DFT results

- TiGe3Te8 (P2): r2SCAN+SOC (remark: doubtful: it includes the strain energy of another functional's geometry) energy of mixing from GeTe2 and TiTe2 in the Pbcn structure 29.69 meV/atom